We ran r2SCAN+rVV10 on one Kr atom in a-Si:H with 10 at.% H (H12Si108 model) (at one cell's bottleneck, in a ring of 8 Si atoms, centred 1.65 Å from the nearest atom of the undisturbed glass, closest contact Kr to H 2.54 Å, at the transition state) (remark: a learned potential made the glass; bonds of the glass change; a lower path may be missing) and found that its net atomic charge on Kr (Bader) is -0.08 e, its largest single-atom displacement of the glass network is 1.89 Å, its E_strain (glass) is 3.41 eV and its residual strain energy after gas removal is 2.05 eV.